Computed values

We ran LDA on r2SCAN+rVV10 geometries on a free-standing HfO$_2$ slab (parent phase: polar orthorhombic Pca21, orientation: (001), cation layers: 6) (polar axis c, 1×2 cell, with 2 × (OH⁻ added on the positive face and H⁺ added on the negative face), doped with 1 Y for Hf and 1 interstitial H per 52 Å² cell, dopants in the middle layers) (remark: not checked against measurements; includes a lasting rearrangement of the host) and found that its solution energy (taking up bixbyite Y2O3 and H2O and giving off monoclinic HfO2) is -0.328 eV per Y.